SiO$_2$/Si(001), O atom (bonded to 2 Si at 1.63 Å with an angle of 128°; 3.4 Å from the defect's centre; 4.7 Å into the amorphous SiO2 from the interface) at a Si dangling bond (backed by three O) (charge 0; spin moment 1 μB; 3.1 Å into the amorphous SiO2 from the interface) in a stack by PBEsol ΔSCF on HSE06 geometries (remark: atoms' shifts narrowly missed their lab check; one small model of the interface; the mean of any spin-split line) → core-level O 1s binding-energy shift (relative to the mean line inside the amorphous SiO2 without the defect) -0.02 eV
4H-silicon carbide, O interstitial defect neighboring a H interstitial defect, 4H polytype, charge -1, atom: O with 1 C at 1.41 Å and 1 Si at 1.63 Å, part of the defect by r2SCAN ΔSCF (remark: such values missed their lab check) → core-level O 1s binding-energy shift (relative to O on C's site at charge +2) -3.17 eV, initial-state part of the O 1s shift (relative to O on C's site at charge +2) -3.86 eV, final-state (screening) part of the O 1s shift (relative to O on C's site at charge +2) 0.69 eV
monoclinic InGaZnO$_4$ (IGZO) (space group No. 10), H interstitial defect neighboring a Li atom occupying a Zn lattice site, Ga and Zn ordered in rows, charge 0, atom: O with 1 H at 1.00 Å, 1 Ga at 1.91 Å, 1 Zn at 2.03 Å and 1 Li at 2.08 Å, 1.0 Å from the defect by HSE06 ΔSCF on r2SCAN geometries (remark: such values missed their lab check) → core-level O 1s binding-energy shift (relative to the same site in the perfect crystal) 1.38 eV, core-level O 1s binding-energy shift (relative to the mean over O's sites in the perfect crystal) 1.44 eV
H-terminated Si$_{0.5}$Ge$_{0.5}$(100)-(2×1) (one H per dimer atom), O atom (bonded to 2 Si of the surface) of reacted RuO4 (split into O3Ru (on Ge and Si) and O (on Si)), surface coverage 0.82 nm⁻² by PBEsol ΔSCF on r2SCAN+rVV10 geometries (remark: not checked against measurements; one random arrangement of the alloy; other products may be lower) → core-level O 1s binding-energy shift (relative to O bonded to Ru in gaseous RuO4) -3.59 eV
bare (0001) surface of α-Al$_2$O$_3$, O atom (bonded to C and Si, and to Al of the surface) of intact adsorbed Si(OEt)4, surface coverage 0.73 nm⁻² by r2SCAN ΔSCF on r2SCAN+rVV10 geometries (remark: not checked against measurements) → core-level O 1s binding-energy shift (relative to O bonded to C and Si in gaseous Si(OEt)4) 1.39 eV, initial-state part of the O 1s shift (relative to O bonded to C and Si in gaseous Si(OEt)4) 2.43 eV, final-state (screening) part of the O 1s shift (relative to O bonded to C and Si in gaseous Si(OEt)4) -1.04 eV
α-quartz silica (space group No. 154), N atom occupying an O lattice site, charge -1, atom: O with 2 Si at 1.59 to 1.66 Å, 2.8 Å from the defect by PBEsol ΔSCF on r2SCAN geometries (remark: such values missed their lab check) → core-level O 1s binding-energy shift (relative to the perfect crystal) -1.47 eV
(0001) GaN capped with Al$_2$O$_3$, O atom (bonded to 3 Al at 1.79 to 2.17 Å; 5.1 Å from the defect's centre; 4.7 Å into the amorphous Al2O3 from the interface at the N face (000-1) of GaN) at an O vacancy (charge 0; 4.8 Å into the amorphous Al2O3 from the interface at the Ga face (0001) of GaN) in a stack by HSE06 ΔSCF (remark: atoms' shifts narrowly missed their lab check; one small model of the interface; the glass has partly ordered) → core-level O 1s binding-energy shift (relative to the mean line inside the amorphous Al2O3 without the defect) -0.92 eV
pristine p(2×2)-reconstructed Si(100) with buckled dimers, O atom (bonded to C; one of 4 alike) of intact adsorbed Cr(CO)6, surface coverage 0.85 nm⁻² by HSE06 ΔSCF on r2SCAN+rVV10 geometries (remark: not checked against measurements; less sure, as electrons probably drifted into a level that the hole pulls down) → core-level O 1s binding-energy shift (relative to O bonded to C in gaseous Cr(CO)6) -1.26 eV
SiO$_2$ on the polar planes of SiC (4H polytype, model 3), O atom (bonded to 2 Si at 1.62 to 1.63 Å with an angle of 125°; 5.0 Å into the amorphous SiO2 from the interface at the Si face (0001) of 4H-SiC) in a stack by PBEsol ΔSCF on HSE06 geometries (remark: atoms' shifts narrowly missed their lab check; one small model of the interface) → core-level O 1s binding-energy shift (relative to the mean line inside the amorphous SiO2) -0.16 eV, initial-state part of the O 1s shift (relative to the mean line inside the amorphous SiO2) -0.09 eV, final-state (screening) part of the O 1s shift (relative to the mean line inside the amorphous SiO2) -0.07 eV
rutile tin dioxide (space group No. 136), Nb atom occupying a Sn lattice site, charge +1, atom: O with 1 Nb at 1.99 Å and 2 Sn at 2.11 to 2.12 Å, 2.0 Å from the defect by r2SCAN ΔSCF (remark: such values missed their lab check) → core-level O 1s binding-energy shift (relative to the perfect crystal) 0.45 eV, initial-state part of the O 1s shift (relative to the perfect crystal) 0.68 eV, final-state (screening) part of the O 1s shift (relative to the perfect crystal) -0.23 eV
orthorhombic Hf$_{0.5}$Zr$_{0.5}$O$_2$ MIM structure (W(001) electrodes, O excess of 6.0 atoms/nm²), O atom (bonded to 1 Al at 1.82 Å, 1 W at 2.13 Å and 1 Zr at 2.18 Å; bonded to the added Al; 2.0 Å into the orthorhombic Hf0.5Zr0.5O2 from the electrode's outer plane that the polarization points towards) at Al on Zr's site (3.1 Å into the orthorhombic Hf0.5Zr0.5O2 from the electrode's outer plane that the polarization points towards) in a stack by r2SCAN ΔSCF (remark: atoms' shifts narrowly missed their lab check; one small model of the interface; the stack has a lower, rebuilt form) → core-level O 1s binding-energy shift (relative to the same atom without the defect) -0.16 eV
amorphous 10:1:1 indium-gallium-zinc oxide, O atom (of a hydroxyl; neighbours In at 2.18 Å (which has 5 O), In at 2.19 Å (5 O); H at 0.982 Å; 0.98 Å from the defect) at interstitial H (charge +1; as a hydroxyl; nearest metals In at 2.6 Å, In at 2.6 Å, In at 3.0 Å, In at 3.1 Å and In at 3.2 Å) by r2SCAN ΔSCF (remark: a learned potential made the glass; includes a lasting rearrangement of the glass; without the cell's charged background, about 0.2 eV higher per unit of positive charge) → core-level O 1s binding-energy shift (relative to its element's mean in the defect-free film) 1.10 eV
amorphous 3:2:1 indium-gallium-zinc oxide, O atom (of a hydroxyl; neighbours In at 2.07 Å (which has 5 O), In at 2.14 Å (6 O); H at 0.976 Å; 0.98 Å from the defect) at interstitial H (charge +1; as a hydroxyl; nearest metals In at 2.6 Å, Ga at 2.6 Å, In at 2.8 Å, In at 3.1 Å and In at 3.1 Å) by r2SCAN ΔSCF (remark: a learned potential made the glass; includes a lasting rearrangement of the glass; without the cell's charged background, about 0.2 eV higher per unit of positive charge) → core-level O 1s binding-energy shift (relative to its element's mean in the defect-free film) 1.11 eV
amorphous gallium-zinc oxide (1:5 Ga:Zn), O atom (neighbours Zn at 1.95 Å (which has 4 O), Zn at 1.97 Å (4 O), Zn at 1.97 Å (4 O), Zn at 2.00 Å (4 O)), defect-free, melt-quenched sample 2 by r2SCAN ΔSCF (remark: not checked against measurements; a learned potential made the glass) → core-level O 1s binding-energy shift (relative to its element's mean in the defect-free film) -0.26 eV
bare TiN (100) substrate, O atom (bonded to C; 6.2 Å above the adsorbate-free surface's top heavy atom) of intact adsorbed Mo(CO)6, surface coverage 0.86 nm⁻² by r2SCAN ΔSCF on r2SCAN+rVV10 geometries (remark: not checked against measurements; a charge-transfer final state, so the main line may lie higher) → core-level O 1s binding-energy shift (relative to O bonded to C in gaseous hexacarbonylmolybdenum, after adding the adsorbate-free surface's work function) -3.84 eV, final-state (screening) part of the O 1s shift (relative to O bonded to C in gaseous hexacarbonylmolybdenum, after adding the adsorbate-free surface's work function) -2.41 eV
metal-insulator-metal stack (monoclinic HfO$_2$(010), W(110) electrodes, O excess of 5.6 atoms/nm²), O atom (bonded to 3 Hf at 2.04 to 2.12 Å; 2.8 Å from the defect's centre; 4.5 Å into the monoclinic HfO2(010) from the electrode's outer plane) at Cl on O's site (2.1 Å into the monoclinic HfO2(010) from the electrode's outer plane) in a stack by r2SCAN ΔSCF (remark: atoms' shifts narrowly missed their lab check; one small model of the interface; includes a wider rearrangement of the stack; atoms move off their sites; the shift's zero is unsure by a few tenths of an eV) → core-level O 1s binding-energy shift (relative to the mean line 3 to 5.5 Å from the metal in the monoclinic HfO2(010) without the defect) -0.07 eV